Calculated properties

1. monoclinic P21/c HfO₂ with 3.12% anion-site C doping and 3.12% of O sites vacant for charge compensation, fully relaxed Hf₃₂C₂O₆₀ supercell: r2SCAN+rVV10 Q_Bader(Hf), mean 2.68 e, Q_Bader(C), mean -1.93 e, Q_Bader(O), mean -1.36 e
2. Sc-doped tetragonal (P42/nmc) Hf₀.₅Zr₀.₅O₂ with Sc on 12.5% of cation sites and compensating vacancies on 3.12% of O sites, in-plane lattice fixed to the polar phase's (111) plane at 0% biaxial strain, most stable orientation of this phase, one Hf₁₄Zr₁₄Sc₄O₆₂ special quasirandom structure: r2SCAN+rVV10 Q_Bader(Hf), mean 2.73 e
3. antipolar orthorhombic HfO₂ (Pbca) with 3.12% N substitution on the anion sublattice and 1.56% compensating vacancies on the O sublattice, clamping: polar-phase (001) plane at -2% biaxial strain, orientation: lowest in energy for this phase, cell: Hf₃₂O₆₁N₂: r2SCAN+rVV10 Q_Bader(Hf), mean 2.71 e, Q_Bader(O), mean -1.37 e, Q_Bader(N), mean -1.73 e